{"compound": "amorphous SiO₂ surface bearing 4.1 OH groups per nm²", "system": "reaction O-H* + SiH3(NEt2) → O-SiH3* + HNEt2 (first ligand exchange), 1.45 nm² slab cell", "method": "rev-vdW-DF2//r2SCAN+rVV10", "remark": "not checked against measurements; one patch of a glass that a learned potential made", "adsorption energy before reaction (negative if bound) [eV]": -1.10, "E(separated products) − E(separated reactants) [eV]": -0.64, "energy of the separated products relative to the separated reactants, at the best site found [eV]": -0.76, "reaction energy excluding product desorption (separated reactants to adsorbed products) [eV]": -1.14, "desorption energy E_des (gaseous product) [eV]": 0.50}
{"compound": "Si(001) 2x1 (rest of the surface covered with H)", "system": "reaction Si2Cl6(g) → Si2Cl5* + Cl* (dissociative adsorption) at the two atoms of one dimer (bare Si and bare Si), periodic cell with a 2.36 nm² cross section", "method": "HSE06-D3(BJ)//r2SCAN+rVV10 with a ωB97M-V cluster correction", "remark": "not checked against measurements", "reactant adsorption energy (negative if bound) [eV]": -0.66, "energy change on forming the product from the separated reactants [eV]": -2.92}